Calculated properties

| Crystal | Symmetry | Theory | Remark | Theoretical smallest direct gap [eV] | experiment |
|---|---|---|---|---|---|
| orthorhombic ClO₂Rb | #63 | HISS+SOC | - | 5.627 | - |
| trigonal CdSe | #152 | HISS | doubtful | 1.622 | CdSe (P63mc): band gap = 1.7 eV (bulk) |